Computed values

Calculations on Rh deposition on an Rh(111) substrate by thermal ALD with sequential exposures to RhH(CO)4 and then CH3CH(CH3)OH (doses: 10 Pa for 2 s then 100 Pa for 10 s, with 5 s purges) with a mean-field microkinetic model on RPBE//rev-vdW-DF2 (worse than guessing on published processes) (remark: this model missed its lab check; the model has no sink for the precursor's carbon, so any that stays limits growth; unlimited, CVD-like growth from an endless supply of gas, with solid C favoured) yield a net growth per cycle of rhodium at a deposition temperature of 100 °C of 3200 atoms/nm² and a net growth per cycle of rhodium at a deposition temperature of 200 °C of 160000 atoms/nm².